Simulation summary

| formula | symmetry | system | method | remark | result |
|---|---|---|---|---|---|
| TaAuCo | P6_3/mmc, No. 194 | - | WC | doubtful | electronic DOS in a window of about ±0.2 eV centered on the Fermi energy 0.763 states/eV per atom |
| MgIr3 | Imm2, No. 44 | at 6 GPa | DFT (PBEsol) | - | electronic DOS in a window of about ±0.2 eV centered on the Fermi energy 0.451 states/eV per atom; mean Fermi velocity ⟨v_F⟩ 5.693 10⁵ m/s |
| Au5Sn | R32, No. 155 | - | mBEEF | - | electronic DOS in a window of about ±0.2 eV centered on the Fermi energy 0.269 states/eV per atom |
| Ca2RhZn3 | R-3m, No. 166 | - | vdW-DF-C09 | - | electronic DOS in a window of about ±0.2 eV centered on the Fermi energy 0.595 states/eV per atom |